DFT results

Crystal	Symmetry	Functional	Volume [Å³/atom]
Ru2NbSn	I4/mmm, #139	r2SCAN meta-GGA	16
Li11Ti24N36	Pmmm, #47	r2SCAN meta-GGA	9
HfTi36Si17N18	P-6m2, #187	DFT (PBEsol)	12
CsGaC7Sb2	C2/m	r²SCAN+rVV10	19
BaSrAsF	P-1	r2SCAN meta-GGA	29
Ni2MoO6	P4_2/mnm, #136	r²SCAN+U	10
MnAl7Nb8O31F	Pm, #6	r2SCAN meta-GGA	12
Nb16InPbSi6C8	P-6m2, #187	r2SCAN meta-GGA	14